CsAu3 in R-3m was studied in DFT (PBEsol), where its calculated band gap equals 0.00 eV.
Within DFT (r2SCAN), LuCuSeS in P3m1 is found to have a net moment of 0.00 μB per atom.